## C (Fd-3m), Al on C's site at the intrinsic stacking fault on (111), charge 0, with its carrier, as in a heavily doped crystal, relative to its site in the bulk
HSE06 on r2SCAN geometries (VASP) results
remark: not checked against measurements; the cell has little or no gap
site energy (0.3 Å from the fault's middle, in hexagonal stacking): -0.680 eV
site energy (1.8 Å from the fault's middle, in hexagonal stacking): -0.249 eV

## Ag (Fm-3m), interstitial C at the coherent twin boundary on (111), relative to its lowest site in the bulk
PBEsol on rescaled r2SCAN geometries (VASP) results
remark: not checked against measurements
site energy (1.2 Å from the fault's middle, beside 6 Ag): -0.105 eV

## InP (F-43m), interstitial Li at the intrinsic stacking fault on (111), charge +1, relative to its lowest site in the bulk on the polar fault's lower-energy side
PBEsol on rescaled r2SCAN geometries (VASP) results
remark: not checked against measurements; uncertain by about 0.005 eV from the potential step across the fault
site energy (2.1 Å from the fault's middle towards the cation face, beside 3 P): 0.157 eV
site energy (5.6 Å from the fault's middle towards the cation face, beside 4 P): -0.002 eV

## Rh (Fm-3m), solute Ru on the (111) surface, unreconstructed, with the B step (close-packed, with a triangular microfacet), on the vicinal (332) surface with terraces 12.3 Å wide, one Ru per 8.0 Å of step, relative to Ru in place of a top-layer Rh atom in the terrace's middle
RPBE on rescaled PBEsol geometries results
remark: not checked against measurements; relaxed with another moment than this method's
site energy (in place of a step-edge Rh atom): 0.12 eV
site energy (in place of a top-layer Rh atom at the step's foot): -0.24 eV
site energy (attached to the step as an adatom, with the extra Rh atom at the bulk's energy): 0.80 eV
site energy (as an adatom on the terrace, with the extra Rh atom at the bulk's energy): 1.61 eV

## Ir (Fm-3m), solute Si on the (111) surface, unreconstructed, with the B step (close-packed, with a triangular microfacet), on the vicinal (332) surface with terraces 12.5 Å wide, one Si per 8.1 Å of step, relative to Si in place of a top-layer Ir atom in the terrace's middle
RPBE on rescaled PBEsol geometries results
remark: not checked against measurements; the guest largely left this site as it relaxed
site energy (in place of a top-layer Ir atom at the step's foot): 0.03 eV

## Au (Fm-3m), Ir on Au's site at the coherent twin boundary on (111), relative to its site in the bulk
RPBE on rescaled r2SCAN geometries (VASP) results
remark: not checked against measurements
site energy (0.0 Å from the fault's middle, in hexagonal stacking): 0.055 eV
site energy (2.4 Å from the fault's middle, in cubic stacking): 0.038 eV

## Cu (Fm-3m), solute Ga on the (111) surface, unreconstructed, with the A step (close-packed, with a square microfacet), on the vicinal (557) surface with terraces 12.4 Å wide, one Ga per 7.6 Å of step, relative to Ga in place of a top-layer Cu atom in the terrace's middle
r2SCAN+rVV10 on rescaled PBEsol geometries results
remark: not checked against measurements; sensitive to the k-mesh
site energy (in place of a step-edge Cu atom): -0.04 eV
site energy (in place of a top-layer Cu atom at the step's foot): 0.19 eV
site energy (attached to the step as an adatom, with the extra Cu atom at the bulk's energy): 0.22 eV
site energy (as an adatom on the terrace, with the extra Cu atom at the bulk's energy): 0.94 eV

## Ge (P63/mmc), interstitial Li at the I3 (T2) stacking fault on (0001), charge +1, relative to its lowest site in the bulk
HSE06 on r2SCAN geometries (VASP) results
remark: not checked against measurements
site energy (0.0 Å from the fault's middle, beside 6 Ge): 0.024 eV